Calculations on ZnGa2GeN4 [I-42m] with Boltzmann equation in the hybrid HSE06 yield a wave-like tunneling fraction of κ_L at 300 K from the Boltzmann transport equation with HSE06 of 0.21 %, a max-to-min anisotropy ratio of the phonon thermal conductivity at 300 K from HSE06 BTE calculations of 1.04, a lattice thermal conductivity along the least conductive direction at 300 K (BTE, HSE06) of 86.50 W m⁻¹ K⁻¹, a mode-averaged relative phonon linewidth ⟨Γ/ω⟩ (HSE06 + BTE, 300 K) of 0.39 % and an average lattice thermal conductivity at 300 K (HSE06) of 87.6 W m⁻¹ K⁻¹.
With r2SCAN+U with the gap of HSE06, with independent particles, we obtain for perovskite SmCrO3 a film k at 193 nm of 0.62 and a refractive index n of the film at 193 nm of 2.64.
Calculations on Rb2K12Se7 [R-3] with r2SCAN yield an enthalpy of formation of -1.29 eV atom⁻¹.
Calculations on La2Au3In5 [Cmc2_1] with linear response in r2SCAN yield a λ of 0.59.
Calculations on (CH3NH3)2CdBr4 [Cmce] with HSE06+D3 yield an average volume per atom of 14.2 Å^3/atom.
Calculations on ScNiCu [Cmcm] with r2SCAN yield a shear elastic modulus of 45 GPa and a Young's modulus E of 120 GPa.
Calculations on Na2Ni7O14 [P-1] with r2SCAN+U yield a theoretical E_g^dir of 0.79 eV.
Calculations on Y3Se2S [Immm] with r2SCAN+rVV10 yield a ρ of 5.55 g/cc, an energy relative to competing phases of 13 meV/atom, an E_coh of 5.70 eV atom⁻¹ and a D(E_F) of 0.45 per eV per atom.